Computed values

According to PBEsol, the (001) face of Ti5MnPt6 (#71) (11.8 Å film) has a mean density of states in a window of roughly ±0.2 eV centred on EF of 1.127 states/eV per atom, a spin polarization around the Fermi energy of 0.68 % and a highest spin magnetic moment among all atomic sites of 2.468 Bohr magnetons.
At the r2SCAN level, a slab model of the (110) surface of Nb3Au2 (about 10 Å thick, with Ti for the outermost Nb) shows a mean density of states in a window of roughly ±0.2 eV centred on EF of 0.793 states/eV per atom, a spin polarization around the Fermi energy of 0.41 % and a highest spin magnetic moment among all atomic sites of 1.401 Bohr magnetons.
At the r2SCAN level, BaCaCu2Si2 (#164) shows a mean density of states in a window of roughly ±0.2 eV centred on EF of 0.654 states/eV per atom.
According to MS1, the (10-11) surface of Mg2Sc2Pt3 (R-3m) (11.6 Å film) has a mean density of states in a window of roughly ±0.2 eV centred on EF of 0.498 states/eV per atom.
According to HSEsol, WRh3 (#59) has a mean density of states in a window of roughly ±0.2 eV centred on EF of 0.621 states/eV per atom.
According to WC, the (110) face of CaBi (#123) (13.1 Å film) has a mean density of states in a window of roughly ±0.2 eV centred on EF of 0.479 states/eV per atom.
According to r2SCAN+D3(BJ)-ATM+SOC, the (10-10) surface of La6GaSb2 (P-62m) (7.4 Å film) has a mean density of states in a window of roughly ±0.2 eV centred on EF of 1.662 states/eV per atom.
At the r2SCAN level, the (100) face of Ni2MnGa (#139) (5.6 Å film) shows a mean density of states in a window of roughly ±0.2 eV centred on EF of 0.591 states/eV per atom, a spin polarization around the Fermi energy of -21.77 % and a highest spin magnetic moment among all atomic sites of 4.104 Bohr magnetons.
According to r2SCAN, the (001) face of NbRh (#11) (9.7 Å film) has a mean density of states in a window of roughly ±0.2 eV centred on EF of 0.745 states/eV per atom.
According to r2SCAN, a (001) film of Y6Ru5Ag (about 7 Å thick ({110} on the underlying cubic axes), with Os for the outermost Ru) has a mean density of states in a window of roughly ±0.2 eV centred on EF of 1.070 states/eV per atom.
At the PBEsol level, the (110) surface of Co2ZnGe (P4/mmm) (4.0 Å film) shows a mean density of states in a window of roughly ±0.2 eV centred on EF of 1.542 states/eV per atom, a spin polarization around the Fermi energy of -67.87 % and a highest spin magnetic moment among all atomic sites of 0.804 Bohr magnetons.
According to r2SCAN, the (100) face of LuFe2Si2 (#139) (7.7 Å film) has a mean density of states in a window of roughly ±0.2 eV centred on EF of 0.608 states/eV per atom, a spin polarization around the Fermi energy of -21.32 % and a highest spin magnetic moment among all atomic sites of 2.354 Bohr magnetons.